DFT results

Task: estimate the PBEsol result for monoclinic ordered Ge0.5Si0.5O2(010) surface (space group Pc) (film thickness 21.2 Å).
Answer: ionization potential (IP) 7.97 eV

In the lab, AlN (P63mc) shows an ionisation energy of 9.5 eV (air-exposed epitaxial film, unchanged after sputter and anneal, synchrotron ARUPS).
Q: What does PBE give for w-aluminum nitride(10-10) surface (film thickness 5.4 Å)?
A: The ionization potential (IP) is 5.69 eV.

Measurements on SiO2 (amorphous) find an ionisation energy of 9.4 eV.
Q: What does PBEsol give for rutile-type silica(110) surface (film thickness 14.8 Å)?
A: The ionization potential (IP) is 7.92 eV.

Q: What does HSE06@PBE give for tetragonal In2GaP3(100) surface (space group I-4m2) (film thickness 4.0 Å)?
A: The ionization potential (IP) is 5.76 eV.

Q: What does LDA give for a sheet of HfZrSn2S8 (space group Pm) (2 layers)?
A: The ionization potential (IP) is 6.74 eV.

Task: estimate the PBEsol result for a nanosheet of ordered AlSe0.5S0.5.
Answer: ionization potential (IP) 6.06 eV

Task: estimate the PBE result for the (010) surface of Ge2N2O (space group Cmc21) (5.8 Å film).
Answer: ionization potential (IP) 6.41 eV

Q: What does r2SCAN give for a nanosheet of Hf2ZrSeS5?
A: The ionization potential (IP) is 6.49 eV.